DFT results

With HSE06, we obtain for the Sc_Si–P_C center in 4H-silicon carbide (4H polytype, charge +1, spin 1/2, on the quasi-cubic site of C and the quasi-cubic site of Si, about Cs symmetry, nucleus: Sc with 4 C at 2.07 to 2.37 Å and 1 P at 2.43 Å, part of the defect, 2.14 Å from the atom with the most spin) a net spin on the atom (in its Voronoi cell) of 0.093 electrons, a net s spin on the atom (in its PAW sphere) of 0.004 electrons, a net p spin on the atom (in its PAW sphere) of 0.031 electrons and a net d spin on the atom (in its PAW sphere) of 0.090 electrons.

Calculations on the Si_Hf–Sc_Hf center in HfO2 (hafnium oxide) (Pca2_1) (charge -2, spin 1/2, about C1 symmetry, nucleus: Si with 3 O at 1.68 to 1.70 Å, part of the defect and with the most spin) with DD-PBE0 on HSE06 geometries (remark: the electron may be partly the host's own) yield a net spin on the atom (in its Voronoi cell) of 0.599 electrons.